First-principles data

* tetragonal Hg2GeSiP4 [I-4], face: (1 1 0): a search for surface states (r2SCAN) calculated total in-gap energy width of surface states 0.18 eV, calculated intrusion of filled surface bands into the bulk gap 0.00 eV, calculated intrusion of empty surface bands into the bulk gap 0.18 eV
* wurtzite-derived TiZnN2, face: (0 1 0): a search for surface states (r2SCAN+rVV10) (remark: may differ on a face or cut of like energy) calculated total in-gap energy width of surface states 0.48 eV, calculated intrusion of filled surface bands into the bulk gap 0.07 eV, calculated intrusion of empty surface bands into the bulk gap 0.41 eV
* Te17Se12 [P1]: a search for surface states (r2SCAN+rVV10) (remark: may differ on a face or cut of like energy) calculated total in-gap energy width of surface states 0.67 eV
* orthorhombic YLaTe3 [Fddd]: a search for surface states (r2SCAN) (remark: may differ on a face or cut of like energy) calculated total in-gap energy width of surface states 0.03 eV, calculated intrusion of filled surface bands into the bulk gap 0.03 eV, calculated intrusion of empty surface bands into the bulk gap 0.00 eV
* monoclinic Ti4Bi2O11 [C2/c]: a search for surface states (r2SCAN) calculated total in-gap energy width of surface states 0.10 eV, calculated intrusion of filled surface bands into the bulk gap 0.10 eV, calculated intrusion of empty surface bands into the bulk gap 0.00 eV
* tetragonal AlBe2AgTe4 [I-4], face: (1 0 2): a search for surface states (r2SCAN+rVV10) calculated total in-gap energy width of surface states 0.41 eV, calculated intrusion of filled surface bands into the bulk gap 0.00 eV, calculated intrusion of empty surface bands into the bulk gap 0.41 eV
* wurtzite-derived Mg2SbN3, face: (1 1 0): a search for surface states (r2SCAN) calculated total in-gap energy width of surface states 0.41 eV, calculated intrusion of filled surface bands into the bulk gap 0.08 eV, calculated intrusion of empty surface bands into the bulk gap 0.34 eV
* orthorhombic LuLaO3 [Pnma], face: (1 2 1): a search for surface states (r2SCAN) calculated total in-gap energy width of surface states 0.68 eV, calculated intrusion of filled surface bands into the bulk gap 0.13 eV, calculated intrusion of empty surface bands into the bulk gap 0.55 eV
* orthorhombic CdCu2GeTe2S2 [Fmm2]: a search for surface states (r2SCAN+rVV10) (remark: may differ on a face or cut of like energy; a narrow gap among heavy atoms, without spin-orbit coupling) calculated total in-gap energy width of surface states 0.00 eV, calculated intrusion of filled surface bands into the bulk gap 0.00 eV, calculated intrusion of empty surface bands into the bulk gap 0.00 eV
* Ag2CdGeTeSe3 [P1]: a search for surface states (r2SCAN+rVV10) (remark: may differ on a face or cut of like energy; a learned potential puts a cut that couldn't be used 0.09 J/m² lower) calculated total in-gap energy width of surface states 0.30 eV, calculated intrusion of filled surface bands into the bulk gap 0.30 eV, calculated intrusion of empty surface bands into the bulk gap 0.00 eV
* orthorhombic Al3AgAs2Te2 [Cmm2]: a search for surface states (r2SCAN+rVV10) (remark: may differ on a face or cut of like energy) calculated total in-gap energy width of surface states 0.00 eV, calculated intrusion of filled surface bands into the bulk gap 0.00 eV, calculated intrusion of empty surface bands into the bulk gap 0.00 eV
* CuRhSnS4 [Imma]: a search for surface states (r2SCAN) (remark: may differ on a face or cut of like energy) calculated total in-gap energy width of surface states 0.87 eV
* orthorhombic Ca2SiO4 [Pbam], face: (0 1 0): a search for surface states (r2SCAN) (remark: a learned potential puts a cut that couldn't be used 0.79 J/m² lower; the crystal distorts in a learned potential) calculated total in-gap energy width of surface states 0.89 eV, calculated intrusion of filled surface bands into the bulk gap 0.41 eV, calculated intrusion of empty surface bands into the bulk gap 0.48 eV
* orthorhombic CaB2C6 [Fmm2]: a search for surface states (r2SCAN) (remark: may differ on a face or cut of like energy) calculated total in-gap energy width of surface states 0.75 eV
* orthorhombic CaSrGe [Pnma], face: (1 0 0): a search for surface states (r2SCAN) calculated total in-gap energy width of surface states 0.13 eV, calculated intrusion of filled surface bands into the bulk gap 0.02 eV, calculated intrusion of empty surface bands into the bulk gap 0.11 eV
* orthorhombic V2MnO5 [Cmcm]: a search for surface states (r2SCAN+rVV10) (remark: may differ on a face or cut of like energy) calculated total in-gap energy width of surface states 0.00 eV, calculated intrusion of filled surface bands into the bulk gap 0.00 eV, calculated intrusion of empty surface bands into the bulk gap 0.00 eV
* MgGeAs2 [I-42d], face: (1 0 2): a search for surface states (r2SCAN+rVV10) calculated total in-gap energy width of surface states 0.45 eV, calculated intrusion of filled surface bands into the bulk gap 0.01 eV, calculated intrusion of empty surface bands into the bulk gap 0.43 eV
* monoclinic B4C [Cm], face: (0 1 0): a search for surface states (r2SCAN) calculated total in-gap energy width of surface states 2.32 eV, calculated intrusion of filled surface bands into the bulk gap 0.41 eV, calculated intrusion of empty surface bands into the bulk gap 1.92 eV
* fresnoite (TiBa2Si2O8), face: (1 1 0): a search for surface states (r2SCAN) (remark: a learned potential puts a cut that couldn't be used 0.25 J/m² lower) calculated total in-gap energy width of surface states 3.78 eV, calculated intrusion of filled surface bands into the bulk gap 1.10 eV, calculated intrusion of empty surface bands into the bulk gap 2.69 eV
* γ-Sn3N4, face: (1 0 0): a search for surface states (r2SCAN) (remark: may differ on a face or cut of like energy) calculated total in-gap energy width of surface states 1.04 eV
* wurtzite-derived WZn3N4, face: (0 1 0), atoms: as cut: a search for surface states (r2SCAN) calculated total in-gap energy width of surface states 1.19 eV, calculated intrusion of filled surface bands into the bulk gap 0.15 eV, calculated intrusion of empty surface bands into the bulk gap 1.04 eV
* perovskite LuNdO3, face: (1 2 1), atoms: as cut: a search for surface states (r2SCAN) (remark: 4f levels left out) calculated total in-gap energy width of surface states 2.88 eV, calculated intrusion of filled surface bands into the bulk gap 1.64 eV, calculated intrusion of empty surface bands into the bulk gap 1.24 eV
* ilmenite TiCdO3 [R-3], face: (1 0 4): a search for surface states (r2SCAN) calculated total in-gap energy width of surface states 0.40 eV, calculated intrusion of filled surface bands into the bulk gap 0.11 eV, calculated intrusion of empty surface bands into the bulk gap 0.29 eV
* monoclinic Cd2PCl2 [P21/c], face: (1 0 0): a search for surface states (r2SCAN+rVV10) calculated total in-gap energy width of surface states 0.44 eV, calculated intrusion of filled surface bands into the bulk gap 0.35 eV, calculated intrusion of empty surface bands into the bulk gap 0.10 eV